DFT results

According to DFT (r2SCAN), Ga₄PdBa₄ [P4₂/nmc] has a number of 5p electrons per barium atom in filled states of 5.9, a band center ε_5p − E_VBM of occupied Ba states of -14.13 eV, a number of 4d electrons per palladium atom in filled states of 9.4, a band center ε_4d − E_VBM of occupied Pd states of -3.16 eV, a number of 4s electrons per gallium atom in filled states of 1.4 and a band center ε_4s − E_VBM of occupied Ga states of -5.44 eV.
At the r2SCAN+U level, Ra2UF8 [C2/m] shows a ⟨V_Bader⟩(Ra) of 25.9 Å³, a ⟨V_Bader⟩(U) of 16.5 Å³ and a ⟨V_Bader⟩(F) of 14.3 Å³.
At the DFT (r2SCAN) level, CrY₂SrN₄ [Cmcm] shows a logarithmic volume derivative of the magnetic moment of 0.56 and a bulk modulus of 136 GPa.
At the DFT (r2SCAN) level, Pd₇La₃Si₄ [C2/m] shows an unscreened Drude plasma frequency ħω_p of 2.70 eV, a smallest principal Drude plasma energy ħω_p of 2.31 eV, a lowest plasmon energy of 14.06 eV, a total solar absorptance of an opaque surface of 46 %, a light transmittance τv of a 10 nm layer of 26 % and a hyperbolic bandwidth of 0.00 eV.